First-principles data

HISS predicts that the point defect Cl_O (site 1 of 3) in a sheet of F2I2O6Sn (substitution level 1/18) (remark: doubtful) has an electron affinity of 4.9 eV.